| Compound | Space group | Functional | on-site magnetic moment m_Np [Bohr magnetons] |
|---|---|---|---|
| NaIn2NpCl6 | No. 12 | r2SCAN+rVV10 | 3.66 |